Task: estimate the r²SCAN+rVV10 result for In3WO6 (P-1).
Answer: calculated density 7.36 g/cm³, formation energy ΔE_cp relative to the most competing phases 41 meV atom⁻¹ and cohesive energy (E_coh) 5.22 eV per atom

Q: What does r²SCAN+rVV10 give for Hg5Ga2S8 (No. 119)?
A: The volume per atom is 23.8 Å3/atom.